DFT (r2SCAN) predicts that a substitutional bismuth impurity complexed with a carbon interstitial in Si (q = +1) (remark: such values missed their lab check; one k-point can split like atoms by about 0.3 eV; the frozen core may make Si's shifts 10 to 20% too large) has a Si 2p binding energy shift relative to defect-free bulk in the initial-state approximation (single atom 3.6 Å from the defect centre) of 0.55 eV, an initial-state Si 2p BE shift vs. pristine bulk (one atom at 3.7 Å from the defect center, lower-valued of 2 distinct environments there) of 0.26 eV, an initial-state chemical shift of the silicon 2p binding energy, referenced to the perfect lattice, for the atom with the higher value of 2 distinct kinds lying 3.7 Å from the centre of the defect of 0.55 eV, an average initial-state Si 2p core-level shift (CLS, binding-energy scale) from pristine bulk for 2 atoms in the shell 4.2 Å from the defect center, lower in value of the shell's 2 environments of 0.36 eV, an initial-state chemical shift of the silicon 2p binding energy, referenced to the perfect lattice, for the atom with the higher value of 2 distinct kinds lying 4.2 Å from the centre of the defect of 0.69 eV and an initial-state chemical shift of the Si 2p binding energy with respect to the defect-free host, averaged over 2 atoms located 4.4 Å from the center of the defect of 0.15 eV.